Calculated properties

| Compound | Case | Method | Remark | Surface energy [J/m2] |
|---|---|---|---|---|
| tetragonal AgGaS2 | (1 1 0)-oriented surface, 6.0 Å thick film | PBE+D3(BJ) | doubtful: it includes the strain energy of another functional's geometry | 0.6 |